DFT results

PBE gives Sn7Co3La (space group R-3c) a calculated gap between filled and empty bands at the mesh's k-points, which can be wider than the band gap (0 if under 0.1 eV) of 0.00 eV.
PBE+U gives barium metavanadate (space group C222) a calculated gap between filled and empty bands at the mesh's k-points, which can be wider than the band gap (0 if under 0.1 eV) of 2.90 eV.
r2SCAN gives NiLiOF (space group P4/nmm) a calculated gap between filled and empty bands at the mesh's k-points, which can be wider than the band gap (0 if under 0.1 eV) of 0.80 eV.
PBE+U gives V3FeLi2O8 (space group Cmc21) a calculated gap between filled and empty bands at the mesh's k-points, which can be wider than the band gap (0 if under 0.1 eV) of 1.16 eV.